{"formula": "Eu₂VO₄(CO₃)", "sg": "#2", "xc": "DFT-HSE06", "calculated min. direct gap [eV]": 0.13}
{"formula": "KCaMnCl₅", "sg": "#15", "xc": "DFT-HSE06", "calculated min. direct gap [eV]": 5.68}
{"formula": "BaMo(PO₄)₂", "sg": "#147", "xc": "DFT-HSE06", "calculated min. direct gap [eV]": 2.11}
{"formula": "PtS2", "sg": "Pbca", "measured": "PtS2 (P-3m1): band gap 0.95 eV", "xc": "DFT-HSE06", "calculated min. direct gap [eV]": 2.30, "calculated Eg (with SOC) [eV]": 1.86, "calculated minimum vertical band gap in the presence of SOC [eV]": 2.21}